Calculated properties

Q: What does PET-MAD-S 1.6 (machine-learned potential) give for ordered Na₀.₇₅Li₀.₂₅PoSeS (space group C222, no. 21)?
A: The polycrystalline transverse sound velocity is 1.990 km/s and the θD from the mean sound velocity is 225.9 K.